DFT results

formula; space group; case; theory; remark; result
α-quartz SiO2; P3221; P on Si's site next to a vacancy of Si, net spin 0 μB at charge -1 and 1 μB at charge -2; HSE06; "a lower electronic state was found; one charge is never the lowest (negative U); other motions may carry the capture; one vibration describes it poorly; from an extrapolated curve; such barriers missed their lab check, and real ones can be far lower"; Marcus-theory energy barrier to hole capture, initial charge -2 0.13 eV
c-Si; -; As–Zn defect pair (AsSi–ZnSi), total magnetization (μB): 1 for q = 0, 0 for q = -1; DD-r2SCAN; such barriers missed their lab check, and real ones can be far lower; "electron capture barrier from Marcus theory (initial charge state 0) 1.25 eV; Marcus-theory energy barrier to hole capture, initial charge -1 0.10 eV"